Calculated properties

We ran r2SCAN on HSE06 geometries on v_Si in α-quartz silicon(IV) oxide (P3221) (charge -1, spin 1/2, about C1 symmetry, nucleus: O with 1 O at 1.44 Å and 1 Si at 1.74 Å, part of the defect, 2.92 Å from the atom with the most spin) (remark: this charge is never the stable one) and found that its oxygen-17 quadrupole coupling constant (QCC) is -20.1 MHz and its net spin within the atom's Voronoi cell is 0.036 electrons.